DFT results

When gaseous Mo(CO)5 (name: pentacarbonylmolybdenum) is calculated with binary-encounter-Bethe (BEB) theory on Hartree-Fock orbitals with an ωB97M-V threshold (remark: not checked against measurements; its ionization threshold is unsure; Hartree-Fock's electronic state may differ from DFT's), the electron-impact ionization rate constant (Maxwellian EEDF, Te = 2 eV) is 9.5e-16 m³/s, the electron-impact ionization rate constant (Maxwellian EEDF, Te = 3 eV) is 5.2e-15 m³/s, the electron-impact ionization rate constant (Maxwellian EEDF, Te = 5 eV) is 2.6e-14 m³/s and the electron-impact ionization rate constant (Maxwellian EEDF, Te = 10 eV) is 1.2e-13 m³/s.